Task: estimate the r2SCAN+rVV10 result for Mg3SbN (Pm-3m).
Answer: DOS effective mass of electrons mde 0.50 m_e, m*e along the lightest axis 0.24 m_e, maximum directional electron effective mass 0.24 m_e, energy of the next band above the CBM at the same k-point, relative to the CBM 1.65 eV, hole DOS mass 0.99 m_e and smallest principal effective mass of holes 0.37 m_e